Computed values

* an NbOI2-type monolayer of TiOBr2, uniform polarization reversal at fixed lattice: HSE06 on r²SCAN+rVV10 geometries (remark: not checked against measurements; not at this method's own saddle) switching barrier 151.19 meV per 8-atom cell